First-principles data

## O-vacancy defect near the SiO2–4H-SiC(11-20) interface, 3.2 Å into the amorphous SiO2 from interface 1, total charge 0, reaction: Si-Si + H2 → Si-H + H-Si
RPBE results
remark: one path at one site in one model; may include a change elsewhere in the stack; not checked against measurements
activation energy of the forward reaction: 2.61 eV
reverse barrier: 2.35 eV
EFS − EIS: 0.26 eV

## Si-I, Rh at a substitutional site, charge state -1
r²SCAN results
remark: rough, as its electronic state depends on the k-points; its structure depends on the supercell's size
smallest eigenvalue of the on-site force-constant matrix of Rh: 13.4 eV/Å²
middle eigenvalue of the on-site force-constant matrix of Rh: 14.1 eV/Å²
on-site IFC of Rh (stiffest axis): 20.2 eV/Å²

## Si(001)-(2×1):H at −1.5% in-plane strain, neutral In atom on Si's site, cell area 2.29 nm²
r2SCAN+rVV10 results
remark: its k-points omit Γ, so the gap may be too wide
highest occupied level of the slab (with In in the sixth atomic layer, relative to vacuum): -4.88 eV
lowest unoccupied level of the slab (with In in the sixth atomic layer, relative to vacuum): -4.73 eV
highest occupied level of the slab (with In in the ninth atomic layer, relative to vacuum): -4.82 eV
lowest unoccupied level of the slab (with In in the ninth atomic layer, relative to vacuum): -4.71 eV

## In-Ga-Zn oxide (amorphous, 1:2:1 metal atomic ratio), O atom (bonded to 2 In and 1 Ga; 2.54 Å from the defect) at an O vacancy with one H 2.4 Å away (charge -1; as H on metal; the missing O was bonded to 3 Ga; the metals nearest to the vacant site are Ga at 1.4 Å, Zn at 2.0 Å, Ga at 2.3 Å, Zn at 3.0 Å and Ga at 3.2 Å)
r²SCAN results
remark: such values missed their lab check; a learned potential made the glass; metals trap two of the electrons, and in HSE06 such forms are almost never as stable as charge +1
electric quadrupole coupling constant C_Q of the O-17 nucleus: 5.37 MHz
quadrupole asymmetry parameter η: 0.56

## hydroxylated α-Al2O3(0001), with 15.3 bridging OH per nm², reaction O-InMe2* + H2O → O-InMe(OH)* + CH4 (co-reactant's ligand exchange; following O-H* + InMe3 → O-InMe2* + CH4; the grafted In is bonded to one O and one OH of the surface), 1.37 nm² cell
transition-state theory on r2SCAN+rVV10 results
remark: this method missed its lab check on barriers
log10 of the barrier-crossing rate in s⁻¹ per vacant site from the gas phase at 100 °C and 1 Torr: 0.6
log10 of the barrier-crossing rate in s⁻¹ per vacant site from the gas phase at 200 °C and 1 Torr: 1.0
log10 of the barrier-crossing rate in s⁻¹ per vacant site from the gas phase at 300 °C and 1 Torr: 1.4
log10 of the barrier-crossing rate in s⁻¹ per vacant site from the gas phase at 400 °C and 1 Torr: 1.6
log_10 k(100 °C) for barrier crossing by the adsorbed reactant (k in s⁻¹): 1.3
log_10 k(200 °C) for barrier crossing by the adsorbed reactant (k in s⁻¹): 3.8

## Cu (space group Fm-3m), (100) cleavage with S replacing Cu atoms at the fracture plane, 3.92 S atoms/nm² (1 per 4 primitive surface cells), charge-neutral supercell, cleaved between atomic layers 1.79 Å apart
r²SCAN results
tensile stress across the cleavage plane when rigidly opened by 0.25 Å: 13.5 GPa
tensile stress across the cleavage plane when rigidly opened by 0.45 Å: 16.9 GPa
tensile stress across the cleavage plane when rigidly opened by 0.55 Å: 17.2 GPa
tensile stress across the cleavage plane when rigidly opened by 0.65 Å: 16.9 GPa
tensile stress across the cleavage plane when rigidly opened by 0.9 Å: 15.0 GPa
tensile stress across the cleavage plane when rigidly opened by 1.4 Å: 9.37 GPa

## fluorinated monoclinic HfO2(-111) surface at a F coverage of 18.3 nm⁻², ligand transfer F* + SiBr4 → Br* + SiFBr3, which hands Br to a top Hf atom (originally bonded to 5 F and 3 O), 1.31 nm² supercell
ωB97M-V//r2SCAN+rVV10 results
remark: not checked against measurements; the starting site has a lower form; the surface is metastable, as it has a lower form
adsorption energy before reaction (negative if bound): -0.56 eV
final-state energy before desorption, relative to the separated reactants: -0.01 eV
ΔE_rxn (separated reactants → separated products, lowest-energy surface configuration found): -0.12 eV

## α-cristobalite SiO2(101) with 4.9 single silanols per nm², reaction O-Ni(dmamp)* + H2O → O-Ni(OH)* + Hdmamp (co-reactant's ligand exchange; following O-H* + Ni(dmamp)2 → O-Ni(dmamp)* + Hdmamp; the grafted Ni is bonded to one O and one OH of the surface; dmamp = 1-dimethylamino-2-methyl-2-propoxo), 1.63 nm² cell
HSE06-D3(BJ)//r2SCAN+rVV10 results
remark: not checked against measurements; its electronic state is in doubt; the reference surface isn't in its lowest form; the reference surface relaxed to a lower form
adsorption energy before reaction (negative if bound): -0.36 eV
energy change on going from the separated reactants to the separated products: 1.25 eV
ΔE_rxn from the separated reactants to the separated products, at the most favourable site found: 0.98 eV
product-complex energy relative to the separated reactants (products adsorbed, not yet desorbed): -0.06 eV